HSE06 gives ordered Ta$_{0.75}$Nb$_{0.25}$W in No. 65 (remark: doubtful: it includes the strain energy of another functional's geometry) a formation energy per atom of -0.08 eV/atom.